monolayer of MoS2, then modified (added O: 5.7 per nm²), recoil ejection of S from the surface, kick along the outward normal to the S atom, which has 2 S-Mo and 1 S-S bonds to the surface and lies 4.55 Å below the highest atom, 1.40 nm² cell at 0 K, one trajectory after a recoil of 6.802 eV by r²SCAN molecular dynamics => restoring force on S at 8.56 fs 3.46 eV/Å, restoring force on S at 18.58 fs 2.85 eV/Å, restoring force on S at 28.56 fs 2.18 eV/Å, restoring force on S at 42.61 fs 1.24 eV/Å, restoring force on S at 58.8 fs 0.93 eV/Å, restoring force on S at 76.29 fs 0.35 eV/Å